Formula & Symmetry & Functional & Remark & Result \\
\hline
BeMgTe$_4$Zn$_2$ & I-42m, No. 121 & r2SCAN+rVV10 & - & magnetic moment 0.00 μB per atom \\
Mn$_5$O$_{15}$Pb$_2$Sr$_3$ & R-3, No. 148 & r2SCAN+U & - & formation energy -2.12 eV per atom \\
GeTe$_4$Tl$_2$ & I222, No. 23 & r2SCAN+rVV10 & - & shear modulus 12 GPa; Young's modulus 29 GPa \\
PdCrCl6 & C2 & r2SCAN+U & the magnetic order is undecided & magnetic moment 0.25 μB per atom \\